Calculated properties

We ran r²SCAN on a Ga atom (bonded to 4 O; to 5 O without the defect; 2.48 Å from the defect) at an O vacancy (charge 0; the missing O was bonded to 2 In and 2 Ga; nearest metals Ga at 1.7 Å, In at 1.8 Å, In at 2.4 Å, Ga at 2.5 Å and In at 3.3 Å) in a-InGaZnO4 at a low density of 5.53 g/cm³ (remark: not checked against measurements; a learned potential made the glass; with the core hole its sign may differ) and found that its Ga 1s binding energy shift in the initial-state approximation, relative to the Ga mean in the pristine film is -0.15 eV and its initial-state Ga 1s core-level shift (CLS) from the same atom's binding energy in the pristine structure is -0.19 eV.
When a Ga atom (bonded to 5 O; 3.72 Å from the defect) at interstitial H (charge -1; as H on metal; nearest metals Ga at 1.6 Å, Ga at 2.1 Å, Ga at 2.8 Å, Ga at 2.8 Å and Ga at 3.5 Å) in amorphous-phase Ga2O3 is calculated with r²SCAN (remark: not checked against measurements; a learned potential made the glass; usually not the lowest form at this charge; without the cell's charged background, about 0.2 eV higher per unit of positive charge; with the core hole its sign may differ), the Ga 1s binding energy shift in the initial-state approximation, relative to the Ga mean in the pristine film is -0.05 eV and the initial-state Ga 1s core-level shift (CLS) from the same atom's binding energy in the pristine structure is -0.11 eV.